First-principles data

TiCu$_{3}$Al$_{2}$ (space group P4/mmm, #123) was studied in PET-OMat-S (machine-learned potential), where its V/N equals 13.6 Å³ per atom.
Within DFT (PBEsol), BeZn3S4 (space group P3m1) is found to have an electron effective mass of 0.21 m_0.